Computed values

hcp Pb by r2SCAN => calculated density 11.12 g/cm3, energy relative to competing phases 16 meV/atom, cohesive energy of the solid 2.80 eV atom⁻¹, density of states at the Fermi energy 0.52 per eV per atom [measured: Pb (Fm-3m): cohesive energy = 195 kJ/mol; Pb (fcc, Fm-3m): density = 11.4 g/cm³ (293 K)]
CsZrF5 (P4/mmm) by r2SCAN => calculated density 3.46 g/cm3, cohesive energy of the solid 5.32 eV atom⁻¹
rhombohedral La2O2Br (R-3m, No. 166) by r2SCAN+rVV10 => calculated density 5.42 g/cm3, energy relative to competing phases 118 meV/atom, cohesive energy of the solid 6.26 eV atom⁻¹
orthorhombic Ni3(OH)2F4 (Pmn21, No. 31) by r2SCAN+U => calculated density 4.65 g/cm3, energy relative to competing phases -2 meV/atom
monoclinic Fe3W3O8 (C2, No. 5) by r2SCAN+U => calculated density 8.68 g/cm3, energy relative to competing phases 168 meV/atom
monoclinic Zn2Si2BN5 (P21, No. 4) by r2SCAN => calculated density 4.80 g/cm3, energy relative to competing phases 152 meV/atom, cohesive energy of the solid 5.14 eV atom⁻¹
triclinic ordered NaSn0.5Ge0.5 (P1, No. 1) by r2SCAN => calculated density 3.77 g/cm3, cohesive energy of the solid 2.49 eV atom⁻¹, density of states at the Fermi energy 0.03 per eV per atom
hexagonal Be2OF2 (P-6m2, No. 187) by r2SCAN => calculated density 2.75 g/cm3, energy relative to competing phases 76 meV/atom, cohesive energy of the solid 5.63 eV atom⁻¹
tetragonal LiZnPS4 (P-42c, No. 112) by r2SCAN+rVV10 => calculated density 2.66 g/cm3, cohesive energy of the solid 3.51 eV atom⁻¹
monoclinic KFe(CN)2 (Cm, No. 8) by r2SCAN => calculated density 2.41 g/cm3, cohesive energy of the solid 5.07 eV atom⁻¹
tetragonal Sr2Nb3O9 (P4/mmm, No. 123) by r2SCAN => calculated density 5.22 g/cm3, energy relative to competing phases 13 meV/atom, cohesive energy of the solid 6.58 eV atom⁻¹, density of states at the Fermi energy 0.26 per eV per atom
monoclinic SbPO4 (P21/m, No. 11) by r2SCAN+D4 => calculated density 4.42 g/cm3, energy relative to competing phases -73 meV/atom [measured: density = 4.45 g/cm³ (X-ray density)]
Na2V3O6 (Cm) by r2SCAN => calculated density 3.96 g/cm3, energy relative to competing phases 37 meV/atom, cohesive energy of the solid 5.49 eV atom⁻¹
beta-Na3AlF6 (Fm-3m, No. 225) by PBE => calculated density 2.70 g/cm3, energy relative to competing phases 61 meV/atom, cohesive energy of the solid 4.42 eV atom⁻¹ [measured: density = 2.77 g/cm³ (cubic, high-temperature phase, stable above 565 C)]
hexagonal TiMnP (P-62m, No. 189) by r2SCAN => calculated density 5.74 g/cm3, energy relative to competing phases 34 meV/atom, cohesive energy of the solid 4.79 eV atom⁻¹, density of states at the Fermi energy 0.49 per eV per atom
orthorhombic Ta7Ni7B2P5 (Amm2, No. 38) by r2SCAN => calculated density 11.98 g/cm3, energy relative to competing phases 33 meV/atom, cohesive energy of the solid 6.34 eV atom⁻¹, density of states at the Fermi energy 0.35 per eV per atom
rhombohedral Na3LuF6 (R-3, No. 148) by r2SCAN => calculated density 4.04 g/cm3, energy relative to competing phases 55 meV/atom, cohesive energy of the solid 4.78 eV atom⁻¹
monoclinic Cs2NiAs2 (C2/m, No. 12) by r2SCAN => calculated density 4.60 g/cm3, energy relative to competing phases 41 meV/atom, cohesive energy of the solid 2.86 eV atom⁻¹
orthorhombic Cs2AuBi (Cmcm, No. 63) by r2SCAN => calculated density 6.25 g/cm3, energy relative to competing phases -41 meV/atom, cohesive energy of the solid 2.32 eV atom⁻¹
Sr2SbBr (R-3m) by r2SCAN => calculated density 4.23 g/cm3, energy relative to competing phases 31 meV/atom
rhombohedral Li2MgTi3O8 (R-3m, No. 166) by r2SCAN => calculated density 3.49 g/cm3, energy relative to competing phases 30 meV/atom, cohesive energy of the solid 6.05 eV atom⁻¹
rhombohedral NaLaO2 (R-3m, No. 166) by r2SCAN => calculated density 4.00 g/cm3, cohesive energy of the solid 5.38 eV atom⁻¹
tetragonal Mn3SbN (P-4m2, No. 115) by r2SCAN => calculated density 6.70 g/cm3, cohesive energy of the solid 3.76 eV atom⁻¹, density of states at the Fermi energy 0.15 per eV per atom
TlFe2S2 (Cmcm) by r2SCAN => calculated density 6.43 g/cm3, energy relative to competing phases 18 meV/atom, cohesive energy of the solid 3.94 eV atom⁻¹
Mg2CdP2 (P3m1) by r2SCAN+rVV10 => calculated density 3.74 g/cm3, energy relative to competing phases 30 meV/atom, cohesive energy of the solid 2.96 eV atom⁻¹
orthorhombic CuTaS3 (Cmcm, No. 63) by r2SCAN => calculated density 6.83 g/cm3, energy relative to competing phases 107 meV/atom, cohesive energy of the solid 4.96 eV atom⁻¹, density of states at the Fermi energy 0.06 per eV per atom
LaNiSn (Pnma) by PBEsol => calculated density 8.14 g/cm3, density of states at the Fermi energy 0.67 per eV per atom
monoclinic CoF4 (P21/c, No. 14) by r2SCAN+U => calculated density 3.66 g/cm3, energy relative to competing phases 14 meV/atom
tetragonal Na2V2P2O (I4/mmm, No. 139) by r2SCAN+rVV10 => calculated density 3.34 g/cm3, energy relative to competing phases 76 meV/atom, cohesive energy of the solid 4.32 eV atom⁻¹, density of states at the Fermi energy 0.33 per eV per atom
rhombohedral PdGeI6 (R3, No. 146) by rev-vdW-DF2 => calculated density 5.65 g/cm3, energy relative to competing phases 38 meV/atom
triclinic NiFe4Ti3O12 (P1, No. 1) by r2SCAN+U => calculated density 4.96 g/cm3, energy relative to competing phases 37 meV/atom
Ca2Pd3B (R-3m) by r2SCAN => calculated density 6.85 g/cm3, energy relative to competing phases 237 meV/atom, cohesive energy of the solid 4.20 eV atom⁻¹, density of states at the Fermi energy 0.37 per eV per atom